Relaxed structures from a DFT study of amorphous Ti36Si54N10; melt-quenched

They can include metastable forms, forms that only their symmetry keeps from distorting, and reference structures, such as a clean host or a free molecule. Many lattices were held, and may come from another functional. Learned potentials proposed many of the starting structures, and made any amorphous part.

A cell of the glass (14 N, 76 Si and 50 Ti atoms), relaxed in PBEsol with its volume free:
140
Lattice="12.4932 0 0 0 12.4932 0 0 0 12.4932" pbc="T T T"
Si 7.17 2.208 0.019
Si 11.299 0.818 0.112
Si 3.441 6.057 0.063
Si 5.265 4.244 0.269
Ti 9.655 10.155 0.382
Ti 11.977 3.341 0.48
Si 2.128 3.888 0.466
Ti 3.1 12.083 0.483
Si 1.32 1.411 0.617
Ti 6.266 6.618 0.593
Si 8.356 7.904 0.62
Si 11.793 5.968 0.812
N 4.903 0.405 1.003
Ti 9.379 5.354 1.118
Ti 9.317 2.414 1.21
Ti 4.037 2.273 1.296
Si 0.089 8.653 1.347
Ti 6.986 0.049 1.457
Si 6.125 9.35 1.475
Si 7.196 4.144 1.603
Ti 1.525 6.302 1.718
Si 11.585 11.469 1.785
N 8.911 9.023 1.976
Si 3.902 10.145 2.001
Si 1.447 10.716 1.951
Si 9.485 0.035 2.231
Si 3.854 4.831 2.225
N 12.414 3.221 2.43
Ti 4.14 7.486 2.388
Ti 10.484 7.77 2.467
Ti 11.723 1.457 2.758
Si 2.15 0.926 2.882
Ti 4.83 0.152 2.977
Si 6.604 2.261 2.98
Ti 7.469 7.842 2.965
Ti 11.649 4.837 3.084
Si 6.039 5.712 3.137
Si 1.899 8.591 3.144
Ti 8.206 10.501 3.169
N 6.5 11.539 3.24
Ti 1.735 3.568 3.27
Si 9.202 3.788 3.317
N 1.009 5.464 3.635
Si 10.82 10.288 3.709
Si 4.332 2.752 3.795
Si 8.946 6.071 3.823
Si 0.285 11.788 3.936
N 11.434 8.636 4.07
Ti 5.445 9.93 4.098
Si 2.697 5.938 4.207
Ti 2.747 10.975 4.158
Ti 8.756 1.558 4.317
Ti 0.171 7.082 4.518
Si 5.443 7.46 4.65
Si 6.925 12.245 4.861
Si 3.534 0.794 4.978
Si 11.02 0.684 5.185
Si 10.822 3.123 5.166
N 1.662 3.247 5.234
Si 5.786 4.651 5.242
Si 7.562 8.886 5.311
Ti 1.075 1.442 5.43
Ti 3.054 8.272 5.368
Si 10.629 5.697 5.488
Ti 0.125 9.636 5.49
Ti 6.059 2.069 5.641
Ti 10.062 8.376 5.567
N 4.064 9.993 5.566
Ti 8.356 4.268 5.804
Ti 9.303 11.112 5.774
Ti 0.368 4.524 5.902
N 8.076 2.341 6.076
Ti 3.346 3.992 6.07
Si 1.632 11.54 6.251
N 10.936 10.126 6.441
Ti 4.553 11.656 6.541
Si 1.91 6.337 6.624
Si 4.482 6.274 6.723
Si 6.948 6.498 6.697
Si 6.947 10.751 6.709
Si 9.043 0.86 6.77
Ti 5.278 8.808 7.014
Si 3.382 1.621 7.115
Si 11.966 6.946 7.055
Si 9.314 6.541 7.373
Ti 11.627 11.95 7.377
Si 6.57 0.512 7.727
N 0.198 3.659 7.673
Ti 10.742 4.347 7.834
Si 1.12 9.764 7.762
Si 0.3 1.923 8.038
Si 2.909 8.157 7.964
Ti 8.002 8.754 7.959
Ti 7.933 2.608 8.134
Si 5.317 2.781 8.061
Ti 11.049 9.25 8.274
Ti 2.033 0.029 8.435
Si 8.95 11.231 8.363
Si 6.579 4.989 8.576
Si 10.451 1.518 8.662
Si 3.609 4.437 8.829
Si 3.607 10.546 8.793
Ti 0.941 5.142 8.887
N 6.246 8.762 8.941
Si 4.503 0.504 9.056
Ti 6.236 10.896 9.27
Si 8.787 4.56 9.41
Si 11.759 7.036 9.455
Si 0.103 11.016 9.571
Si 9.358 7.334 9.691
Si 7.827 0.522 9.891
Si 2.909 6.496 9.902
Ti 4.563 8.453 9.874
Ti 1.263 8.61 10.013
Si 11.979 3.285 10.16
Si 9.139 9.773 10.202
Si 6.774 3.062 10.356
Ti 10.417 11.931 10.383
Ti 0.383 0.933 10.562
Si 1.843 3.395 10.627
Ti 5.222 5.593 10.664
Si 2.203 11.183 10.69
Si 2.932 1.115 10.811
Ti 7.158 8.348 10.75
Ti 9.602 2.429 10.916
Si 4.41 3.049 10.918
Si 11.386 9.306 10.927
Ti 10.59 5.2 11.034
Si 7.995 5.869 11.3
Si 0.802 6.307 11.333
Si 4.549 10.668 11.275
N 5.445 7.511 11.41
Ti 5.457 0.562 11.577
Si 7.025 10.755 12.007
Si 8.877 0.226 12.242
Si 10.442 7.498 12.225
Ti 0.32 10.794 12.237
N 9.959 3.779 12.41
Si 1.927 8.265 12.399
Si 4.399 8.547 12.483

A cell of the glass (14 N, 76 Si and 50 Ti atoms), relaxed in PBEsol with its volume free:
140
Lattice="12.5012 0 0 0 12.5012 0 0 0 12.5012" pbc="T T T"
Ti 0.547 2.851 0.042
Ti 2.43 0.602 0.086
Ti 1.546 10.16 0.088
Ti 11.874 12.408 0.107
N 9.984 9.004 0.189
Si 4.64 6.804 0.325
Si 1.928 7.715 0.285
Ti 7.849 3.506 0.588
Si 11.643 9.617 0.61
Si 3.13 2.999 0.696
Si 7.087 1.072 0.771
Si 10.53 2.071 0.813
N 5.986 4.018 0.972
Ti 2.442 5.404 1.036
Si 8.498 5.933 0.958
Si 3.647 9.252 1.345
Ti 8.341 9.667 1.329
Si 0.04 6.185 1.416
Si 9.533 12.058 1.454
Ti 10.364 7.497 1.565
Si 6.058 8.422 1.575
Si 4.908 0.087 1.743
Ti 10.52 4.452 1.808
Ti 5.98 5.631 2.099
Si 0.584 1.217 2.195
Si 0.371 11.221 2.202
Si 2.825 11.392 2.16
Ti 5.604 2.608 2.259
Si 0.503 4.003 2.313
Ti 0.405 8.536 2.475
Si 7.23 11.771 2.509
Si 3.561 7.169 2.697
Si 8.019 7.443 2.808
Si 10.623 10.287 2.753
Si 3.585 4.025 2.901
Ti 3.079 1.377 2.998
Si 8.23 4.121 3.043
Ti 5.217 10.394 3.119
Ti 8.214 1.6 3.155
Si 10.932 2.398 3.219
Si 10.351 0.095 3.814
Si 11.905 6.608 3.812
Ti 1.807 5.63 3.881
Si 9.696 5.854 3.996
Si 7.792 9.591 3.985
N 6.309 2.309 4.051
Si 1.706 3.11 4.248
Ti 5.762 7.688 4.17
Si 1.943 9.626 4.159
Ti 10.148 8.418 4.272
Ti 5.634 0.402 4.591
Si 6.979 5.356 4.579
Si 4.4 5.583 4.655
Ti 11.8 4.239 4.819
Ti 12.095 10.855 4.798
N 3.706 1.18 4.947
Ti 12.48 1.298 4.872
N 4.767 11.114 4.945
Ti 2.788 11.867 5.005
Si 8.252 0.169 5.141
Ti 4.603 2.989 5.072
Si 2.669 7.524 5.223
Si 4.313 9.39 5.338
N 0.894 12.246 5.323
Si 0.121 8.45 5.4
Si 9.996 2.456 5.467
Ti 7.435 2.904 5.661
Ti 8.086 7.206 5.889
Si 9.618 10.167 5.964
Si 6.697 9.461 6.06
Si 9.327 4.745 6.171
Si 0.836 5.897 6.237
N 9.667 8.363 6.277
Si 10.633 12.462 6.438
Ti 10.849 6.759 6.473
Si 5.476 7.062 6.593
Ti 1.346 3.491 6.656
Si 5.822 4.719 6.731
Ti 2.119 9.654 6.896
Si 6.127 0.972 7.041
Ti 3.344 1.266 6.982
Ti 4.877 11.104 7.057
N 2.83 11.691 7.094
N 1.348 1.717 7.347
Si 11.718 10.233 7.346
Ti 7.942 11.528 7.295
Si 8.807 1.507 7.384
Si 3.593 4.02 7.421
Ti 0.797 12.276 7.354
Si 11.653 4.614 7.582
Si 2.873 7.315 7.601
Ti 11.74 2.017 7.703
Si 0.435 7.794 7.865
Si 8.052 3.975 8.322
Ti 9.516 8.884 8.286
Si 9.19 6.081 8.481
Si 7.112 7.222 8.505
Si 6.794 9.512 8.454
Ti 5.699 3.052 8.582
Ti 1.644 5.451 8.742
Si 4.242 9.018 8.655
Ti 4.728 6.131 8.814
Si 3.02 11.899 8.923
Ti 10.249 12.453 8.997
N 12.358 0.588 9.055
Si 4.864 0.787 9.179
Si 7.318 0.666 9.419
Si 9.676 2.63 9.365
Ti 1.704 1.89 9.486
Ti 11.44 6.67 9.621
Ti 12.109 9.492 9.732
Si 2.151 9.65 9.698
Si 12.352 3.899 9.803
Si 3.486 3.996 9.789
Si 8.202 10.855 9.761
N 10.45 8.539 10.034
Ti 5.611 10.997 10.052
Si 1.263 7.583 10.329
Ti 0.857 11.889 10.326
Ti 11.591 1.658 10.611
Si 7.304 2.962 10.589
Si 6.222 6.834 10.804
N 10.53 0.001 11.01
Si 3.166 6.039 10.99
Si 4.055 2.158 11.11
Si 8.062 5.305 11.164
Ti 4.052 8.608 11.201
Ti 9.09 7.774 11.258
Si 3.409 11.085 11.319
Ti 10.013 10.626 11.414
N 0.838 1.101 11.5
Ti 8.947 1.074 11.477
Si 0.766 5.406 11.478
N 12.174 10.525 11.578
Si 10.244 3.701 11.657
Ti 5.331 4.452 11.709
Si 6.697 9.093 11.677
Si 5.119 0.183 11.858
Si 10.839 5.966 12.064
Si 7.43 11.429 12.062

A cell of the glass (14 N, 76 Si and 50 Ti atoms), relaxed in PBEsol with its volume free:
140
Lattice="12.4811 0 0 0 12.4811 0 0 0 12.4811" pbc="T T T"
Si 5.729 1.224 0.137
Si 11.792 4.011 0.179
Si 8.038 5.204 0.276
Si 8.822 11.551 0.399
Ti 4.359 11.143 0.605
Si 2.049 12.313 0.586
Si 1.579 5.615 0.873
Ti 8.131 7.757 0.884
Si 10.737 1.124 1.006
Ti 8.231 1.416 1.124
Si 4.327 3.828 1.105
Si 12.361 7.385 1.067
Ti 10.281 5.833 1.244
Ti 5.882 5.886 1.242
Si 10.813 10.279 1.248
Si 3.557 6.603 1.346
Si 2.139 2.938 1.635
Si 5.863 8.656 1.62
Si 6.698 11.764 1.56
Si 0.7 9.652 1.659
Si 9.77 3.429 1.82
Si 6.53 3.335 1.942
Si 3.482 8.973 2.018
Si 4.495 0.484 2.322
N 1.652 4.524 2.304
Si 10.247 8.232 2.301
Ti 0.07 12.028 2.464
Si 7.81 9.734 2.597
Si 8.109 5.835 2.744
Si 2.626 11.245 2.68
Si 9.875 12.067 2.652
Si 12.196 2.003 2.797
Ti 12.211 4.47 2.752
Si 1.383 7.74 2.904
Si 2.128 1.108 3.162
Si 8.241 2.431 3.428
Ti 4.332 2.651 3.523
Si 4.6 6.156 3.535
Ti 5.171 10.474 3.45
Si 10.514 6.2 3.844
Ti 7.772 12.359 4.02
Ti 6.503 7.746 4.083
Ti 6.559 4.495 4.219
Si 10.435 3.107 4.287
N 4.384 4.551 4.295
Ti 0.828 9.911 4.32
N 12.322 11.651 4.507
Ti 3.458 8.247 4.648
Si 11.052 8.51 4.637
Ti 2.303 4.574 4.688
Si 9.068 9.982 4.663
Ti 10.953 0.621 4.836
N 6.121 11.632 4.801
Si 4.876 0.414 4.885
Si 6.633 2.121 5.133
Si 3.029 11.094 5.095
Si 2.73 1.964 5.244
Si 12.027 4.829 5.185
N 2.687 6.504 5.17
Ti 0.789 6.999 5.225
N 5.296 8.927 5.207
Si 0.381 2.546 5.287
Si 8.967 4.784 5.278
Ti 1.117 0.054 5.942
Ti 6.798 10.161 5.913
Si 11.49 10.708 5.878
Si 8.882 1.393 6.317
Ti 4.572 4.058 6.312
Ti 10.537 6.646 6.436
Si 8.061 7.838 6.397
Si 6.694 5.686 6.461
Si 1.722 8.968 6.623
Si 4.313 9.849 6.587
Ti 9.19 11.392 6.749
N 2.69 4.304 6.805
Ti 10.774 3.212 6.891
N 4.954 5.885 6.988
Si 5.533 1.314 7.228
Ti 3.013 6.314 7.16
Si 10.053 9.009 7.208
Si 11.386 0.222 7.335
Ti 0.81 4.567 7.257
Si 2.937 1.187 7.438
Ti 7.375 3.256 7.355
Ti 5.6 7.796 7.384
N 7.288 11.224 7.512
Si 9.218 4.943 7.704
Si 0.306 7.298 7.75
Si 0.616 2.005 7.769
N 5.194 3.014 7.923
Si 2.581 11.399 7.89
Ti 5.439 11.206 8.358
Ti 0.321 10.125 8.518
Ti 7.777 0.401 8.571
Si 11.431 5.413 8.735
Ti 8.02 9.672 8.713
Ti 3.096 3.372 8.77
Ti 7.762 6.542 8.816
Ti 3.127 9.098 8.855
Ti 5.471 4.84 8.981
Si 9.401 2.429 9.062
Si 10.196 11.304 9.128
Ti 10.648 7.9 9.392
Si 1.594 5.571 9.452
Si 4.201 6.958 9.616
Si 12.231 0.214 9.697
Si 3.695 0.456 9.698
Ti 5.619 2.038 9.672
N 11.248 9.85 9.747
Ti 11.841 2.975 9.84
Si 7.769 4.088 9.819
Si 5.908 8.739 9.786
N 1.503 9.343 9.95
Si 1.572 1.679 10.096
N 4.503 3.619 10.437
Si 9.746 5.702 10.495
Ti 1.881 11.459 10.596
Si 8.235 11.523 10.557
Si 4.34 10.43 10.655
Si 5.982 12.159 10.745
Si 8.272 8.09 10.759
Si 2.097 7.691 10.887
Ti 10.144 0.766 11.03
Si 7.739 1.654 11.038
Si 6.3 6.341 11.164
Si 1.447 3.899 11.343
Ti 12.434 6.125 11.329
Ti 0.06 9.214 11.328
Ti 9.932 9.985 11.334
Ti 3.697 5.201 11.461
Ti 3.459 2.288 11.648
Ti 9.448 3.483 11.653
N 11.193 2.524 11.766
Ti 6.199 3.656 11.807
Si 10.427 7.645 11.969
Ti 4.481 8.142 11.978
Ti 6.814 9.983 11.967
Si 12.084 11.696 12.059
Ti 0.5 1.702 12.407
Si 2.396 9.632 12.422
